compound, symmetry, case, theory, remark, "relative resistivity change in a transverse magnetic field (orbital effect, averaged over three axes, B times mean free path of 100 T nm) [%]", "relative resistivity change in a transverse magnetic field (orbital effect, averaged over three axes, B times mean free path of 1000 T nm) [%]", "longitudinal orbital MR ratio [ρ(B) − ρ(0)]/ρ(0) at Bℓ = 100 T nm, three-axis mean [%]", "longitudinal orbital MR ratio [ρ(B) − ρ(0)]/ρ(0) at Bℓ = 1000 T nm, three-axis mean [%]"
Sn₆NiLu₂, "Cmmm, #65", "r2SCAN structure, axes a < c < b", HSE06 + Boltzmann transport with a constant mean free path, not checked against measurements, 3.2, 79, 1.5, 22